Yb$_2$PdAuSb$_2$ [P$\bar{4}$m2]; SevenNet-l3i5 (machine-learned potential); volume 24.9 Å³ per atom
LiAs$_3$O$_8$ [C2/m], (001) biaxial strain, ε = +3%; r²SCAN (remark: doubtful: two programs disagree under PBEsol); energy relative to the unstrained cell 15.11 meV/atom
hexagonal Mn$_3$Ga; HSE12s (remark: doubtful); volume 17.7 Å³ per atom
Ti$_6$C$_3$N [C2]; r²SCAN; volume 11.9 Å³ per atom
Fe$_4$CoIn$_2$ [R$\bar{3}$m]; r²SCAN-L; net magnetic moment 1.50 μB per atom
BaNiPdP4 [I-4m2], -1% uniaxial strain along [100]; HSE; density of states within about 0.2 eV of the Fermi level 0.237 states/eV per atom; energy relative to the unstrained cell 0.145 meV/atom; uniaxial stress, positive in tension -0.443 GPa
CrAl4 [I4/m]; BLYP; density of states within about 0.2 eV of the Fermi level 0.436 states/eV per atom; spin polarisation near the Fermi level -14.87 %; largest spin moment on one atom 0.471 μB
Na$_2$Al$_2$As$_3$ [P2$_1$/c], (010) biaxial strain, ε = +2.4%; HISS; calculated band gap 2.13 eV